Simulation summary

The removal of one surface atom as GeCl2(g) on Ge(110):H, one H on each top Ge atom, after substituting Cl for 6.6 H per nm² (surface unit cell of 1.36 nm²) was studied in r²SCAN+rVV10 (remark: not checked against measurements; an upper bound), where its removal energy (at the easiest site found, with any ligands taken from the surface) equals 2.83 eV.

Within HSE06//r²SCAN+rVV10, the removal of one surface atom as GaBr3(g) on initially bare GaN(10-10), after replacing 2.0 N per nm² by 3 Br each (surface unit cell of 0.99 nm²) (remark: not checked against measurements; an upper bound) is found to have a removal energy (at the easiest site found, with any ligands taken from the surface) of 3.41 eV.